According to HSE06 hybrid DFT, RhNb3S6 (P-1) has a calculated band gap of 0.00 eV.

At the r2SCAN meta-GGA level, ScIr2Si2 (I4/mmm) shows a calculated band gap of 0.00 eV.

At the r2SCAN meta-GGA level, AgAu6Sn (P-6m2) shows a calculated band gap of 0.00 eV.

According to r2SCAN meta-GGA, orthorhombic SrB5O7F3 (Cmc2_1, No. 36) has a calculated band gap of 7.41 eV.

At the HSE06 hybrid DFT level, rhombohedral KLu(SO4)2 (R-3, No. 148) shows a calculated band gap of 7.85 eV.

According to HSE06 hybrid DFT, ZnFeO(PO4) (Cc) has a calculated band gap of 3.60 eV.

At the HSE06 hybrid DFT level, trigonal SrAl2Sn2 (P-3m1, No. 164) shows a calculated band gap of 0.00 eV.

At the HSE06 hybrid DFT level, rhombohedral LiMn3Br8 (R-3m, No. 166) shows a calculated band gap of 0.00 eV.